Within WC, TiAg6Al5 in Cmmm is found to have a density of states within about 0.4 eV of the Fermi level of 0.456 states/eV per atom. Within HSEsol, monoclinic Ag<sub>3</sub>CrH<sub>6</sub> in C2/m, no. 12 is found to have a volume of 9.5 Å³/atom.